Calculated properties

InGeO3 (space group P-31m) / HSE06 / lattice thermal conductivity in its best direction at 300 K by the Boltzmann equation in HSE06 22.07 W/(m K) / rise in the lattice thermal conductivity in HSE06 at 300 K with one isotope of each element 0.92 %
SbTe5 (space group P2/m), (10-1) surface / r²SCAN+rVV10 (remark: perhaps lowered by a distortion) / surface energy 0.4 J/m2